Computed values

Compound, Case, Functional, "EB(Cu 2p3/2) (EF = 0, calibrated to one experimental line) [eV]", Cu 2p3/2 binding energy shift relative to the substrate peak [eV], "Cu 2p3/2 CLS in the initial-state approximation, relative to the substrate peak [eV]", Core-hole screening contribution to the Cu 2p3/2 BE shift relative to the substrate signal [eV]
bare (111)-oriented copper surface, "surface Cu atom (bonded to 9 Cu, and to C of the adsorbate; 0.1 Å above the adsorbate-free surface's top heavy atom; one of 2 alike) beside intact adsorbed C2H2, surface concentration Γ = 1.14 nm⁻²", r²SCAN ΔSCF on r²SCAN+rVV10 geometries, 932.74, -0.06, 0.10, -0.16